Simulation summary

free-standing (011) slab of polar orthorhombic (Pca21) ZrO2 with 8 cation layers, polar axis c, with 3 × (O replaced by NH) on each face per 38 Å² cell
functional: r2SCAN+rVV10
remark: not checked against measurements; it may have no barrier to the lower form; only metastable
cation layer 1–2 spacing change vs. bulk (layer 1 at the positive polar face): -15.6 %
cation layer 2–3 spacing change vs. bulk (layer 1 at the positive polar face): 4.8 %
cation layer 3–4 spacing change vs. bulk (layer 1 at the positive polar face): 4.6 %
cation layer 4–5 spacing change vs. bulk (layer 1 at the positive polar face): -1.5 %
cation layer 5–6 spacing change vs. bulk (layer 1 at the positive polar face): -1.8 %
cation layer 6–7 spacing change vs. bulk (layer 1 at the positive polar face): 5.9 %

free-standing cubic (P-43m) HfO2(111) slab with 5 cation layers, at -3% biaxial strain, bare, held to its symmetry
functional: r2SCAN+rVV10
remark: this method missed its lab check; keeps its phase only while its symmetry is held
cation layer 1–2 spacing change vs. bulk (layer 1 at the positive polar face): -0.1 %
cation layer 2–3 spacing change vs. bulk (layer 1 at the positive polar face): 0.1 %
cation layer 3–4 spacing change vs. bulk (layer 1 at the positive polar face): -0.1 %
cation layer 4–5 spacing change vs. bulk (layer 1 at the positive polar face): -2.3 %